Within optB88-vdW//rev-vdW-DF2, splitting of Rh(CH₃)(CO)₂* into co-products Rh(CO)₂* and CH₃* on the (100) face of rhodium (remark: the same calculation in rev-vdW-DF2 missed its lab check) is found to have an energy barrier for the surface reaction from the adsorbed initial state of 0.03 eV.
Within optB88-vdW//rev-vdW-DF2, the N₂H₄* → NH₂NH* + H* step on an Ru(0001) slab with 1.9 chd per nm² already adsorbed (1.59 nm² cell, chd: 1,3-cyclohexadiene) (remark: the same calculation in rev-vdW-DF2 missed its lab check on clean surfaces' barriers) is found to have an energy barrier for the surface reaction from the adsorbed initial state of 0.79 eV and an activation energy of the reverse reaction from the separately adsorbed products of 1.49 eV.
the reaction H2* → 2 H* on Ir(211) precovered with 14.6 F per nm² (1.09 nm² cell) was studied in optB88-vdW//rev-vdW-DF2 (remark: the same calculation in rev-vdW-DF2 missed its lab check on clean surfaces' barriers; the layer has a lower arrangement that the search missed; the layer rearranges into a higher form than its reference, and a lower one may exist; getting through the layer probably has a higher barrier), where its energy barrier for the surface reaction from the adsorbed initial state equals 0.33 eV and its saddle-point energy with respect to the gaseous reactant equals 0.24 eV.
the reaction MoO2F2* → MoO2F* + F* on Mo(110) precovered with 7.1 CH3 per nm² (1.12 nm² cell) was studied in rev-vdW-DF2 (remark: this method missed its lab check on clean surfaces' barriers; the barrier may be too high, as the path starts above the reactants' lowest state; the saddle has no imaginary mode on a rigid slab), where its energy barrier for the surface reaction from the adsorbed initial state equals 1.01 eV, its saddle-point energy with respect to the gaseous reactant equals -2.02 eV and its ETS(covered) − ETS(clean), both relative to the gas phase equals 1.59 eV.